We ran r²SCAN+U on LiSr7Cu24O32 [Cmm2, orthorhombic] and found that its energy of formation is -1.31 eV per atom.
When Co3Ga2Ge [Pmma, orthorhombic] is calculated with r²SCAN, the energy of formation is -0.10 eV per atom.
We ran r²SCAN+rVV10 on Cs4Ag21Cd12 [P-3, trigonal] and found that its energy of formation is -0.03 eV per atom.
When TiAlGe [P4/nmm, tetragonal] is calculated with r²SCAN, the energy of formation is -0.45 eV per atom.
When BSe [P-3m1, trigonal] is calculated with vdW-DF-cx, the energy of formation is -0.17 eV per atom.
We ran r²SCAN on BaNb2MoO6 [Cmcm] and found that its energy of formation is -2.76 eV per atom.
When Ti3ZnO [Cmcm, orthorhombic] is calculated with r²SCAN, the energy of formation is -1.30 eV per atom.
Experimentally, CaI2 (P-3m1) has a formation enthalpy of -533.5 kJ/mol, or -1.843 eV/atom (single crystal, 298 K). When CaI2 [P-3m1, trigonal] is calculated with r²SCAN+rVV10, the energy of formation is -1.85 eV per atom.
When Ru8Al16H [Pmm2] (no spin) is calculated with r²SCAN, the energy of formation is -0.68 eV per atom.
When Rb2AgFeF6 [Fm-3m, cubic] is calculated with r²SCAN+U, the energy of formation is -2.58 eV per atom.
We ran r²SCAN+rVV10 on CsRbC2O4 [P21/c] and found that its energy of formation is -1.71 eV per atom.
We ran r²SCAN+rVV10 on YHfZrO5Cl [P21/c, monoclinic] and found that its energy of formation is -3.70 eV per atom.
We ran r²SCAN on Cs2K2Mg3F10 [I4/mmm] and found that its energy of formation is -3.47 eV per atom.
We ran r²SCAN+rVV10 on Ba2MgTe3 [Pnma, orthorhombic] and found that its energy of formation is -1.76 eV per atom.
When Cs4Sn(SH)3(SeH)3 [R3c, rhombohedral] is calculated with HSE06, the energy of formation is -0.66 eV per atom.
We ran r²SCAN+rVV10 on Li5InTe3 [P-3m1] and found that its energy of formation is -1.00 eV per atom.
When ScTi2N3 [I4/mmm, tetragonal] is calculated with r²SCAN, the energy of formation is -2.00 eV per atom.
When Cd2RuCl6 [Pnnm] is calculated with r²SCAN+rVV10, the energy of formation is -1.11 eV per atom.
When Cs6Ag3Ta2SbTe12 [Fddd, orthorhombic] is calculated with r²SCANh, the energy of formation is -0.79 eV per atom.
We ran HSE06 on Na2BiSbO6 [R3] and found that its energy of formation is -1.37 eV per atom.
When Tl2Si4O9 [P63/m, hexagonal] is calculated with r²SCAN+rVV10, the energy of formation is -2.61 eV per atom.
When Na2Sc2Hg3 [I4/mmm, tetragonal] is calculated with r²SCAN+rVV10, the energy of formation is -0.34 eV per atom.
We ran r²SCAN+rVV10 on AsSe2 [C2/m, monoclinic] and found that its energy of formation is -0.04 eV per atom.
When ZnBeTe2 [I-42d, tetragonal] is calculated with r²SCAN, the energy of formation is -0.51 eV per atom.